According to r²SCAN+rVV10 shifted to the HSE06 gap, sulfur (S) in P3_121, no. 152 has an E_onset (direct absorption, α = 10/μm) of 3.42 eV.
According to r²SCAN shifted to the HSE06 gap, CuGa2O10Se3 in Pmna, no. 53 has an E_onset (direct absorption, α = 10/μm) of 4.73 eV.
According to r²SCAN+rVV10 shifted to the HSE06 gap, V2CrS6 in P2/c, no. 13 has an E_onset (direct absorption, α = 10/μm) of 1.01 eV.
According to r²SCAN+rVV10 shifted to the HSE06 gap, GeAsSe in C2/m, no. 12 has an E_onset (direct absorption, α = 10/μm) of 2.32 eV.
According to r²SCAN+rVV10 shifted to the HSE06 gap, C10H10Br4Cl2CuN2 in C2/c, no. 15 has an E_onset (direct absorption, α = 10/μm) of 2.32 eV.
At the r²SCAN+rVV10 shifted to the HSE06 gap level, MnLuCsS3 in Cmcm, no. 63 shows an E_onset (direct absorption, α = 10/μm) of 3.91 eV.
According to r²SCAN+rVV10 shifted to the HSE06 gap, Pu2Fr3Cl8 in P-1, no. 2 has an E_onset (direct absorption, α = 10/μm) of 0.67 eV and a theoretical maximum power conversion efficiency of a 0.5 μm thick solar cell from direct absorption of 8.7 %.
According to r²SCAN+rVV10 shifted to the HSE06 gap, C16H12CoN2O6 in P2_1/c, no. 14 has an E_onset (direct absorption, α = 10/μm) of 5.43 eV.
At the r²SCAN+rVV10 shifted to the HSE06 gap level, ordered FeTe0.25Se0.75 in Amm2, no. 38 shows an E_onset (direct absorption, α = 10/μm) of 2.31 eV, an absorption coefficient at 589 nm from direct transitions of 1.9 per μm and a theoretical maximum power conversion efficiency of a 0.5 μm thick solar cell from direct absorption of 23.2 %.
At the r²SCAN+rVV10 shifted to the HSE06 gap level, C16H12I2N4 in P21/c shows an E_onset (direct absorption, α = 10/μm) of 3.60 eV.
At the r²SCAN+rVV10 shifted to the HSE06 gap level, HgAu2Te2 in C2/m shows an E_onset (direct absorption, α = 10/μm) of 1.39 eV.
According to r²SCAN+U shifted to the HSE06 gap, Co6OF11 in Cm, no. 8 has an E_onset (direct absorption, α = 10/μm) of 3.38 eV.
According to r²SCAN+rVV10 shifted to the HSE06 gap, IrH2F6 in P21/c has an E_onset (direct absorption, α = 10/μm) of 5.13 eV.
At the r²SCAN shifted to the HSE06 gap level, RbCaZnF6 in Imma shows an E_onset (direct absorption, α = 10/μm) of 2.29 eV.
At the r²SCAN+rVV10 shifted to the HSE06 gap level, PuKSe4 in P4/nbm, no. 125 shows an E_onset (direct absorption, α = 10/μm) of 2.66 eV.
According to r²SCAN+rVV10 shifted to the HSE06 gap, TlKS4 in P1, no. 1 has an E_onset (direct absorption, α = 10/μm) of 2.39 eV.
According to r²SCAN+rVV10 shifted to the HSE06 gap, MoW3Se2S6 in P-6m2, no. 187 has an E_onset (direct absorption, α = 10/μm) of 2.37 eV, an absorption coefficient at 589 nm from direct transitions of 5.7 per μm and a theoretical maximum power conversion efficiency of a 0.5 μm thick solar cell from direct absorption of 11.6 %.